Al-substituted m-phase Hf<sub>0.5</sub>Zr<sub>0.5</sub>O<sub>2</sub> (P21/c) with an Al cation fraction of 6.25% and a compensating O-vacancy fraction of 1.56%, epitaxially strained to the (111) plane of the polar phase at +1% biaxial strain, in its own lowest-energy orientation, single Hf<sub>15</sub>Zr<sub>15</sub>Al<sub>2</sub>O<sub>63</sub> SQS by HSE06 on r²SCAN+rVV10 geometries (remark: not checked against measurements; the monoclinic phase is strongly distorted) → computed band gap (counting any defect levels) 5.53 eV
non-polar orthorhombic (Pbcn) Hf0.5Zr0.5O2 with Y on 3.12% of the cation sites and Ta on 3.12% of the cation sites, stress-free, one quasi-random Hf15Zr15YTaO64 cell by PBEsol (remark: not checked against measurements) → computed band gap (counting any defect levels) 4.24 eV
polar orthorhombic ZrO<sub>2</sub> (space group 29) with cation-site Sr at 3.12% and compensating O vacancies on 1.56% of the O sublattice, zero pressure, one Zr<sub>31</sub>SrO<sub>63</sub> SQS by HSE06 on r²SCAN+rVV10 geometries (remark: not checked against measurements) → computed band gap (counting any defect levels) 5.07 eV
P21/c Hf<sub>0.5</sub>Zr<sub>0.5</sub>O<sub>2</sub> co-doped with 12.5% Gd and 6.25% Ce on the cation sublattice, charge-compensated by vacancies on 3.12% of O sites, zero pressure, one Hf<sub>13</sub>Zr<sub>13</sub>Gd<sub>4</sub>Ce<sub>2</sub>O<sub>62</sub> SQS by HSE06 (remark: not checked against measurements; 4f levels left out) → computed band gap (counting any defect levels) 3.67 eV
wurtzite ZnO with Na on 4.17% of the cation sites and B on 4.17% of the cation sites, stress-free, one quasi-random Zn44Na2B2O48 cell by PBEsol (remark: the same calculation in HSE06 missed its lab check) → computed band gap (counting any defect levels) 0.77 eV
a (001) superlattice of rutile TiO2 and ZrO2, 2 and 2 cation planes in turn, stress-free, space group I-4 by HSE06 on r²SCAN+rVV10 geometries (remark: not checked against measurements) → computed band gap 4.00 eV
nonpolar orthorhombic Pbcn polymorph of Hf<sub>0.5</sub>Zr<sub>0.5</sub>O<sub>2</sub> in which Al occupies 12.5% of the metal positions and F occupies 6.25% of the anion positions, zero pressure, one Hf<sub>14</sub>Zr<sub>14</sub>Al<sub>4</sub>O<sub>60</sub>F<sub>4</sub> SQS by r2SCAN (remark: not checked against measurements) → computed band gap (counting any defect levels) 4.70 eV
a (110) superlattice of perovskite SrTiO3 and BaZrO3, 3 and 1 cation planes in turn, stress-free, space group Pmc21 by DD-PBE0 on r²SCAN+rVV10 geometries (remark: not checked against measurements) → computed band gap 3.81 eV
tetragonal (P42/nmc) HfO2 with Al on 6.25% of the cation sites and compensating vacancies on 1.56% of the O sites, clamped to the polar phase's (111) plane at 0% biaxial strain, in its own lowest orientation, one quasi-random Hf30Al2O63 cell by r²SCAN+rVV10 (remark: not checked against measurements; the tetragonal cell is distorted, and is tetragonal only on average) → computed band gap (counting any defect levels) 4.73 eV
Al<sub>0.75</sub>Sc<sub>0.25</sub>N, layered hexagonal, buckling suppressed by constraint, Si dopant on 12.5% and compensating V<sub>cation</sub> on 4.17% of cation sites, zero pressure, one Al<sub>28</sub>Sc<sub>12</sub>Si<sub>6</sub>N<sub>48</sub> SQS by HSE06 on r²SCAN+rVV10 geometries (remark: this method missed its lab check) → computed band gap (counting any defect levels) 3.37 eV
wurtzite AlN with Zn on 8.33% of the cation sites and Hf on 8.33% of the cation sites, (0001) film at -1% biaxial strain, one quasi-random Al40Zn4Hf4N48 cell by HSE06 on r²SCAN+rVV10 geometries (remark: this method missed its lab check) → computed band gap (counting any defect levels) 3.74 eV
polar orthorhombic (Pca21) ZrO2 with Si on 6.25% of the cation sites, (001) film at -1% biaxial strain, one quasi-random Zr30Si2O64 cell, uniform polarization reversal through the tetragonal structure by HSE06 on r²SCAN+rVV10 geometries → computed band gap (at the transition state) 5.65 eV